DFT results

Formula & Symmetry & System & Theory & Remark & Result \\
\hline
TiZr$_3$Pb$_4$O$_{12}$ & I4mm, No. 107 & - & DFT-r2SCAN & - & minimum Ti–O interatomic distance 1.75 Å; minimum Zr–O interatomic distance 1.97 Å; minimum Pb–O interatomic distance 2.48 Å \\
AlZn$_4$Sr$_2$Si$_3$ & P$\bar{4}$m2, No. 115 & (001) facet, Sr termination above Si and, on the other side, Zn termination above AlSi & DFT-r2SCAN & - & mean specific surface energy 1.10 J/m²; tensile surface stress averaged over both faces and all in-plane directions 0.1 N/m \\
HfZrO4 & Pc & Y on Hf's site next to a vacancy of O, an ordered alloy & DFT-HSE06 & shallow levels aren't counted & most positive stable net charge 1 e; lowest stable charge state -3 e \\
Mg$_3$CaSiN$_4$ & I4$_1$/a, No. 88 & Si vacancy & DFT-HSE06 & - & E(+/-) - E$_{VBM}$ 2.15 eV; E$_{CBM}$ - E(+/-) 1.56 eV; E(-/2-) - E$_{VBM}$ 2.19 eV; E$_{CBM}$ - E(-/2-) 1.52 eV; E(2-/3-) - E$_{VBM}$ 2.24 eV; E$_{CBM}$ - E(2-/3-) 1.46 eV \\
La6Ti3O5Se9 & C2/m & (201) surface, ending in half a plane of Se over Ti & DFT-r2SCAN & - & vacuum work function 4.0 eV \\
Sc$_2$KF$_7$ & Cmmm, No. 65 & Ba incorporated on the K sublattice, in the growth that favours it most & r²SCAN with HSE06 band edges & further charges may be stable; Its formation energy is below zero at every Fermi level, so either the crystal takes up this defect in bulk, or a competing phase that would limit it isn't listed & formation energy (E$_F$ = E$_g$/2) -2.99 eV \\
Zr$_3$Ge & P4$_2$/n, No. 86 & dilute-limit P incorporation & DFT-r2SCAN & it replaces Ge & solution energy referenced to the solute chemical potential at saturation -0.02 eV; volume change -5.6 Å³ per solute atom \\
epsilon-Cu3Sn & Pmmn & dilute In solute & DFT-r2SCAN & it replaces Sn & solution energy referenced to the solute chemical potential at saturation -0.05 eV; volume change -0.9 Å³ per solute atom \\